First-principles data

When monoclinic Zn4SeTeS2 [No. 8] is calculated with hybrid DFT (HSE06) (remark: doubtful: it includes the strain energy of another functional's geometry), the energy of mixing ΔE<sub>mix</sub> (reference states: Zn<sub>4</sub>SeTe<sub>3</sub> and Zn<sub>4</sub>SeS<sub>3</sub>, both in space group Cm) is 37.16 meV per atom.